B3LYP-D4/C-PCM run on the aqueous cleavage of the Ge-H bond of Ge(SiH3)3-H (a cluster model of SiGe) by HF with H3O⁺, 3 further explicit waters, etchant at 1 mol/L, its parts already together, direct path with no adduct (remark: this method missed its lab check; ωB97M-V's barriers for Ge and SiGe are far above those from measured etch rates) finished: Gibbs free energy at 25 °C of the upper point relative to the lower point (points taken from the ωB97M-V barrier) = 139.9 kJ mol⁻¹
HSE run on polar orthorhombic (Pca21) HfO2 with La on 3.12% of the cation sites and P on 3.12% of the cation sites, fully relaxed, one Hf30LaPO64 special quasirandom structure (SQS), single-domain, x_1 along the long axis and x_3 along P, with P referenced to fluorite (remark: not checked against measurements) finished: C44 = 90 GPa, C55 = 72 GPa, C66 = 114 GPa
PBEsol on r2SCAN geometries run on Ni3Si (trinickel silicide) in Pm-3m, aluminum-for-nickel substitution, element-rich limits at μ_i = μ_i(pure element) or where a vacancy formation energy reaches zero, other compounds neglected (remark: not checked against measurements) finished: heat of solution of bulk aluminum at the Ni-rich limit = -0.38 eV, heat of solution of bulk aluminum at the Si-rich limit = -1.09 eV
G0W0@ωB97X-D3(BJ)//ωB97X-D3(BJ) run on gaseous SnFCl3, name: trichlorofluorotin (remark: not checked against measurements) finished: vertical ionization energy from occupied level 2 (counted from the HOMO, degenerate levels as one) = 13.0 eV, vertical ionization energy from occupied level 3 (counted from the HOMO, degenerate levels as one) = 13.2 eV, vertical ionization energy from occupied level 4 (counted from the HOMO, degenerate levels as one) = 14.2 eV, vertical ionization energy from occupied level 5 (counted from the HOMO, degenerate levels as one) = 15.5 eV, vertical ionization energy from occupied level 6 (counted from the HOMO, degenerate levels as one) = 18.2 eV, vertical ionization energy from occupied level 7 (counted from the HOMO, degenerate levels as one) = 25.8 eV
rev-vdW-DF2 run on solid Mo(C12H10N3)2(NtBu)2 (C12H10N3 has SMILES c1ccc(N=N[N-]c2ccccc2)cc1), molecular solid, P21/c, 4 f.u. per primitive cell (remark: this method missed its lab check on differences between like compounds; this functional's sublimation energies depend on the pseudopotentials) finished: sublimation energy at 0 K without ZPE = 179.5 kJ mol⁻¹, ΔH_sub(298 K) estimated as ΔE_static − 2RT = 174.5 kJ mol⁻¹, E_coh (relative to isolated molecules at the in-crystal geometry) = 193.3 kJ mol⁻¹, energy change upon gas-phase geometry optimization of a molecule extracted from the crystal = -13.8 kJ mol⁻¹
r2SCAN-D4/SMD//B3LYP-D4 run on aqueous-phase oxidation of SiH(SiH3)2-SiH3 (a model cluster for silicon) by HO2⁻ at the Si-Si bond, 2 addl. explicit H2O, 1 M etchant, alt. path (not lowest found), stepwise oxidation (remark: this method missed its lab check) finished: largest free energy barrier at 25 °C measured from the reactants or any preceding minimum = 34.2 kJ mol⁻¹
r²SCAN run on a-InZnO (In:Zn = 1:2), Zn atom (bonded to 4 O; 3.97 Å from the defect) at an O vacancy holding one H (charge +1; as H on metal; the missing O was bonded to 4 Zn; nearest metals Zn at 1.9 Å, Zn at 1.9 Å, Zn at 2.4 Å, Zn at 3.1 Å and Zn at 3.2 Å) (remark: such values missed their lab check; a learned potential made the glass) finished: nuclear quadrupole coupling constant C_Q of ⁶⁷Zn = 24.9 MHz, EFG tensor asymmetry = 0.49
r²SCAN run on monoclinic hafnium oxide, nitrogen-for-oxygen substitution neighboring a scandium-for-hafnium substitution, most stable geometry for each charge state (remark: not checked against measurements) finished: ΔV_rel (q = +1, E_F = E_V) = 2.1 Å³, relaxation volume for q = +1, E_F at the CBM = 3.0 Å³
r2SCAN+rVV10 run on Ru(0001), with a quarter layer of O in hcp hollows (2×2), band of the C-H stretch of CH3 bonded to N (the 3rd highest in wavenumber of 4 such; one mode per cell) at the reacting site after the step Hf(NMe2)4 → Hf(NMe2)3* + NMe2*, 1.0 nm² cell (remark: not checked against measurements; the product may have lower forms) finished: per-cell infrared absorption intensity for light polarized normal to the surface = 5.4 km/mol
PBEsol ΔSCF on r2SCAN+rVV10 geometries run on hydroxyl-terminated hexagonal La2O3(0001) with a surface OH density of 10.0 nm⁻², I atom (bonded to 2 La of the surface; accepting 2 H bonds from O) of reacted SiH2I2 (split into H2ISi (on O) and I (on La)), surface concentration Γ = 0.83 nm⁻² (remark: not checked against measurements; one of several forms of this termination; the surface is metastable, as it has a lower form; other products may be lower; a little less sure, as it converged slowly) finished: I 3d5/2 core-level shift (CLS) from the line of I bound to Si in gas-phase SiH2I2 = -4.02 eV
GGA-PBEsol run on clean Si(001)-2×1, band of the antisymmetric deformation of SiH3 bonded to Ge (2 modes per cell) at the reacting site after the step SiH4(g) → SiH3* + H* (at neighbouring atoms of two dimers in one row (bare Si and bare Ge)), 2.4 nm² cell (remark: not checked against measurements; the product may have lower forms) finished: per-cell infrared absorption intensity for light polarized normal to the surface = 0.7 km/mol
rev-vdW-DF2//r2SCAN+rVV10 run on Si0.5Ge0.5(100), with OH on each dimer's Si and H on its Ge, on alternate sides of the row, reaction O-H* + AlMe3 → O-AlMe2* + CH4 (first ligand exchange), 1.22 nm² simulation cell (remark: not checked against measurements; one random arrangement of the alloy) finished: E_ads of the unreacted molecule (negative = bound) = -1.23 eV, E(separated products) − E(separated reactants) = -2.07 eV, ΔE_rxn from the separated reactants to the adsorbed products, prior to desorption = -2.18 eV, energy required to desorb the gaseous product = 0.11 eV
LAK on r2SCAN geometries run on amorphous mixed oxide of indium, gallium and zinc in the atomic proportions 10:1:1, In atom (bonded to 6 O; to 5 O without the defect; 2.84 Å from the defect) at two interstitial H from a split H2 (charge 0; as one H on metal and a hydroxyl; the metals nearest to either H are In at 1.9 Å, In at 2.0 Å, In at 2.5 Å, In at 2.6 Å and In at 2.7 Å) (remark: such values missed their lab check, which had only other elements; a learned potential made the glass) finished: quadrupole coupling constant C_Q of ¹¹⁵In = 303 MHz
HSE run on wurtzite InN in P63mc, Sr on In's site, with the pure elements as reservoirs (remark: an unsure finite-size correction; not checked against measurements) finished: defect formation energy at mid-gap = 0.91 eV, lowest-formation-energy charge state at midgap = 0.00 e, E_form at the VBM (q = 0) = 0.91 eV, E_form at the VBM (q = -1) = 1.26 eV
DD-PBE0 on HSE06 geometries run on ordered Hf0.5Zr0.5O2 in Pc, chromium-for-hafnium substitution, polar orthorhombic phase, Hf and Zr in alternate (001) planes, charge -1, spin 3/2, about C1 symmetry, nucleus: O with 1 Cr at 2.00 Å, 1 Hf at 2.03 Å and 1 Zr at 2.15 Å, 2.0 Å from the atom with the most spin (remark: the sign means little, as η is near 1) finished: eQV_zz/h at the ¹⁷O nucleus = 2.41 MHz
a mean-field microkinetic model on r2SCAN+rVV10//rev-vdW-DF2 (worse than guessing on published processes) run on thermal ALD, film: Mo5Si3, starting surface: Mo5Si3(110), Si-terminated, pulse sequence: MoI4, SiH3Cl, doses: 10 Pa for 2 s then 100 Pa for 10 s, with 5 s purges (remark: this model missed its lab check; growth from the precursor alone may be false; some by-products' volatility is assumed; no growth of Mo5Si3; that may be false, as this functional puts deposition too far uphill) finished: net Mo atom uptake per ALD cycle at 400 °C = 0.0085 atoms/nm², net Si atom uptake per ALD cycle at 400 °C = 0.017 atoms/nm²
PBEsol on r2SCAN geometries run on ZrN (zirconium nitride) in Fm-3m, vacancy-mediated migration of antimony, substitutional on the N site, paired with V_N (remark: not checked against measurements) finished: binding energy of the solute–vacancy pair (positive values mean binding) = 0.19 eV
LAK on r2SCAN geometries run on a-InZnO (In:Zn = 1:5), O atom (bonded to 1 In and 3 Zn at 1.96 to 2.10 Å), pristine, quenched model 4 (remark: such values missed their lab check; a learned potential made the glass; the sign means little, as η is near 1) finished: ¹⁷O quadrupolar coupling constant C_Q = 3.03 MHz
rev-vdW-DF2//r2SCAN+rVV10 run on Ir(111) + 5.2 O/nm² (adsorbed on the bare surface), removal of one surface atom as IrO3(g), in-plane supercell area: 0.76 nm2 (remark: not checked against measurements; an upper bound) finished: lowest-energy removal cost among the sites examined, any ligands taken off the surface = 6.35 eV
r2SCAN+rVV10//rev-vdW-DF2 run on reaction Si2H6* → 2 SiH3* on Co/Si-terminated CoSi(100) precovered with 0.6 iPr-dad per nm², 1.56 nm² cell, iPr-dad: 1,4-diisopropyl-1,4-diazabutadiene (remark: not checked against measurements; it may split as it lands; the energy of spin polarization is rev-vdW-DF2's; the slab's lower magnetic state isn't used) finished: surface reaction energy ΔE, each adsorbate in its own cell = -0.65 eV
LAK on r2SCAN geometries run on amorphous mixed oxide of indium, gallium and zinc in the atomic proportions 2:1:3, Ga atom (bonded to 4 O; 3.72 Å from the defect) at an O vacancy (charge +2; the missing O was bonded to 3 In and 1 Zn; nearest metals In at 2.3 Å, In at 2.3 Å, In at 2.4 Å, Zn at 2.8 Å and Zn at 3.3 Å) (remark: such values missed their lab check; a learned potential made the glass) finished: ⁷¹Ga quadrupolar coupling constant C_Q = -11.4 MHz
CCSD(T)//ωB97X-D3(BJ) run on gas-phase reaction of In(CH3)3 with (CH3)2NNH2 to form In(CH3N(CH3)NH)(CH3)2 by proton transfer and CH4 elimination (remark: the same calculation in ωB97M-V missed its lab check on activation energies; its basis overbinds saddles with such heavy atoms, so the barrier is probably too low) finished: enthalpy of the singlet transition state relative to the separated reactants at 298 K = 51.8 kJ mol⁻¹
PW6B95-D3(BJ)//ωB97X-D3(BJ) run on the gas-phase protolysis Pt(OH)Cl(CO)2 + H2O → Pt(OH)2(CO)2 + HCl (remark: the same calculation in ωB97M-V missed its lab check on transition metals' reaction enthalpies) finished: enthalpy of reaction at 298 K = 88.1 kJ mol⁻¹
r2SCAN molecular dynamics run on bare In0.5Ga0.5As(110), recoil ejection of As from the surface, kick along the outward normal to the As atom, which has 2 As-Ga and 1 As-In bonds to the surface and lies 0.18 Å below the highest atom, 1.46 nm² cell at 0 K, one trajectory after a recoil of 7.593 eV finished: arsenic height increase Δh at 138.56 fs = 3.54 Å, arsenic height increase Δh at 174.14 fs = 4.01 Å